Calculated properties

1. Sc$_6$As$_5$Te(10$\bar{1}$) slab (C2/m): r2SCAN+rVV10 work function 3.90 eV
2. TiGe (Pnma): r2SCAN bulk modulus 135 GPa
3. GaZr$_4$Se$_8$ (R$\bar{3}$m): r2SCAN+rVV10 density 5.31 g/cm³, energy above competing phases 42 meV/atom, cohesive energy 5.15 eV/atom, states at Fermi level 0.33 per eV per atom
4. NiPtGe$_2$ (P2$_1$/m): r2SCAN (remark: −1.81 eV on another face) adsorption energy of CO by r2SCAN -0.94 eV
5. BaAl$_4$O$_7$ (Pnma): r2SCAN (remark: without LO-TO splitting) top optical phonon 974 cm⁻¹
6. scandium pyrogermanate (P2$_1$/m): r2SCAN+rVV10 density 4.43 g/cm³, energy above competing phases 104 meV/atom, cohesive energy 6.06 eV/atom
7. MgAl2GeN4 (I-42m), interstitial N: r2SCAN, against HSE06's band edges defect's donor level, below the conduction-band bottom 2.86 eV, defect's acceptor level, above the valence-band top 3.05 eV, defect's deepest level, from the nearer band edge 1.85 eV
8. Hf$_2$ZrN$_4$(31$\bar{1}$) slab (C2/m): r2SCAN surface energy 1.39 J/m²
9. La$_6$AlSi$_2$ (Immm): r2SCAN energy of formation -0.49 eV per atom
10. TmAgMo2O8 (P2/c): r2SCAN volume 12.4 Å³ per atom
11. ZrSnS$_3$ (Pnma): the study of doping limits (r2SCAN+rVV10, against HSE06's band edges) p-type doping limit above the valence-band top 0.14 eV, n-type doping limit below the conduction-band bottom -0.20 eV, lower doping limit -0.20 eV
12. BaSr$_2$O$_3$(001) slab (Immm): band alignment in G0W0 (on r2SCAN's bands) ionisation energy by G0W0 at the most stable face 4.82 eV, electron affinity by G0W0 at the most stable face 0.22 eV
13. CrTi$_3$V$_8$O$_{28}$ (R$\bar{3}$): r2SCAN density 2.82 g/cm³, energy above competing phases 15 meV/atom, cohesive energy 6.01 eV/atom
14. In$_6$MoO$_{12}$ (R$\bar{3}$), In-site Ni: the study of a defect in HSE06 (with r2SCAN's lattice and size correction) defect's donor level by HSE06, below the conduction-band bottom 2.51 eV, defect's acceptor level by HSE06, above the valence-band top 1.44 eV, defect's deepest level by HSE06, from the nearer band edge 1.44 eV
15. Ca3MgPt8 (R3m): r2SCAN volume 18.5 Å³ per atom
16. AlGeSe (R-3m): HSE06 calculated least direct gap 1.45 eV
17. ScRhTe (F-43m): r2SCAN+rVV10 density 7.48 g/cm³, energy above competing phases -80 meV/atom, cohesive energy 5.38 eV/atom
18. Ag$_3$ZnIn$_3$ (R$\bar{3}$): r2SCAN shear modulus 26 GPa, Young's modulus 68 GPa
19. GdAg$_3$Te$_3$ (R$\bar{3}$): HSE06 calculated band gap 1.78 eV
20. niobium diphosphide (C2/m): r2SCAN density 5.33 g/cm³, energy above competing phases -26 meV/atom, cohesive energy 5.17 eV/atom, states at Fermi level 0.04 per eV per atom [measured: density = 5.392 g/cm³ (X-ray)]
21. CuIn$_2$AsTe$_2$(001) slab (I$\bar{4}$m2): r2SCAN+rVV10 semilocal electron affinity 4.60 eV, semilocal ionisation energy 4.73 eV
22. Pb$_7$In$_{16}$ZrO$_{40}$ (Fmm2): r2SCAN net moment 0.00 μB per atom
23. chalcopyrite lithium aluminum telluride: HSE06 volume 30.0 Å³ per atom
24. AcMgTe (I4/mmm): r2SCAN+rVV10 net moment 0.00 μB per atom